At the r²SCAN level, NaKBr2 [Fm-3m] shows an energy of formation of -1.86 eV per atom. At the r²SCAN level, Sc6PdAuIn4 [I4/mmm] shows an energy of formation of -0.66 eV per atom. According to r²SCAN, Ta2CN [P3m1] has an energy of formation of -0.48 eV per atom. According to MACE-MPA-0+D3(BJ) (machine-learned potential), CBiO3 [R-3m] has an energy of formation of -1.43 eV per atom. At the r²SCAN level, Li6SbAs [P-3m1] (2/2 superlattice) shows an energy of formation of -0.76 eV per atom. According to HSE, SrMnRhAs2 [F222] (remark: doubtful: it relaxed to a cell whose proportions differ from the given one's by over 8%) has an energy of formation of -0.84 eV per atom. According to MACE-MPA-0 (machine-learned potential), YGaOSe2 [P4/nmm] has an energy of formation of -1.80 eV per atom. According to LAK, alpha-tantalum hemicarbide (remark: doubtful: it includes the strain energy of another functional's geometry) has an energy of formation of -0.72 eV per atom. Experimentally, it has a formation enthalpy of -197.5 kJ/mol (298 K). At the r2SCAN+D4+SOC level, P8SeS3 [P1] (remark: doubtful: it includes the strain energy of another functional's geometry) shows an energy of formation of -0.05 eV per atom. At the WC level, Ca5Au2O8 [I4/mmm] shows an energy of formation of -2.22 eV per atom. At the GGA-PBEsol level, In2GaAlAs4 [Cm] shows an energy of formation of -0.26 eV per atom. At the HSE level, Ba4FeCuO6 [C2/m] shows an energy of formation of -2.19 eV per atom. At the PET-OMat-S (machine-learned potential) level, InGa2BAsP3 [Cm] shows an energy of formation of -0.12 eV per atom. According to HSE, AlBAsSb [R3m] (remark: doubtful: it includes the strain energy of another functional's geometry) has an energy of formation of 0.28 eV per atom. According to PET-OMat-S (machine-learned potential), Ca2Pd2Ru2Si3Ge [C2] has an energy of formation of -0.72 eV per atom. According to GGA-PBEsol, Al4GeO8 [C2/m] has an energy of formation of -2.77 eV per atom.